CCSD(T)//ωB97X-D3(BJ) run on gaseous NiCl2, name: nickel dichloride (remark: not checked against measurements; a ground state's spin is unsure) finished: first adiabatic ionization energy = 11.57 eV
transition-state theory on optB88-vdW//r²SCAN+rVV10 run on bare ruthenium(0001), (tert-butylimido)tris(dimethylamido)tantalum adsorbed on a full inhibitor layer of (dimethylamino)trimethylsilane (bound by SiMe3(NMe2) → SiC5H14N* + ½ H2; 1.9 per nm²), 1.57 nm² supercell, gas pressure 10 Pa (remark: not checked against measurements; with estimated vibrations) finished: log₁₀ of the equilibrium fractional surface coverage of the undissociated molecule at 250 °C, reactions excluded = -10.5